Computed values

- La2Ge2Bi (space group P4/mbm): r2SCAN+rVV10 electrons per atom (filled shells, La 5d) 2.1, band centre from the Fermi level (filled shells, La 5d) -2.45 eV, electrons per atom (filled shells, La 4f) 0.2, band centre from the Fermi level (filled shells, La 4f) -1.60 eV, electrons per atom (filled shells, Ge 4s) 1.4, band centre from the Fermi level (filled shells, Ge 4s) -8.40 eV
- CaSiSe3 (space group P21/c): r2SCAN+rVV10 electron density of states mass 2.0 m_e, effective density of conduction states at 300 K 7.2e+19 per cm³, distance to the next conduction band 0.24 eV, hole mass 2.0 m_e, hole density of states mass 2.1 m_e, effective density of valence states at 300 K 7.4e+19 per cm³
- TlCu2SnBr8 (space group P-1): r2SCAN+rVV10 hole mass (along [011]) 2.6 m_e, hole mass (normal to the bc plane) 16 m_e
- MgZrHg2 (space group P4/mmm): r2SCAN states at the Fermi level per eV per atom of its element (Zr 4d) 1.36, states at the Fermi level per eV per atom of its element (Hg 5d) 0.025
- Ba2SrF6 (space group Immm): r2SCAN quadrupole coupling size (Sr) 8.41 MHz, highest NQR line (Sr) 1.35 MHz
- K5UO5 (space group C2/m): r2SCAN+U net magnetic moment 0.0 μB/atom
- Ta3Mo (space group Cmmm): r2SCAN volume 17 Å³/atom
- Rh4Zn2InSn (space group P4/mmm): r2SCAN states at Fermi level with spin-orbit coupling 0.16 per eV per atom
- C12H24Br8Fe2N24Zn (space group P-3): r2SCAN+rVV10 mean Bader basin volume (Zn) 9.2 Å³, mean Bader basin volume (Fe) 12.4 Å³, mean Bader basin volume (C) 8.8 Å³, mean Bader basin volume (N) 12.4 Å³, mean Bader basin volume (H) 6.1 Å³, mean Bader basin volume (Br) 41.6 Å³
- Rb2KUO4 (space group C2/m): r2SCAN+U nearest neighbours (U–O) 2.03 Å, nearest neighbours (K–O) 2.70 Å, nearest neighbours (Rb–O) 2.80 Å
- Ca2In3Ga2 (space group C2/m): r2SCAN electrons per atom (filled shells, Ga 4p) 2.6, band centre from the Fermi level (filled shells, Ga 4p) -2.71 eV
- Sc6In5Al (space group Cmmm): r2SCAN nearest neighbours (Sc–In) 3.06 Å, nearest neighbours (Sc–Al) 3.09 Å
- Ag5Zn2Sn (space group Immm): r2SCAN colour CIELAB (L*) 91, colour CIELAB (a*) 0.00, colour CIELAB (b*) 3, colour CIELAB (C*) 3
- Ba3Sb2Se7 (space group C2/c): r2SCAN+SOC valence spin splitting 0.00 meV, valence spin splitting coefficient α 0.00 eV Å, conduction spin splitting 0.00 meV, conduction spin splitting coefficient α 0.00 eV Å
- Li2PrCoH8 (space group P-3m1): r2SCAN quadrupole coupling size (Co) 26.1 MHz, highest NQR line (Co) 5.58 MHz
- Ag3Rh(PO4)2 (space group C2/m): r2SCAN distance to the next valence band 0.42 eV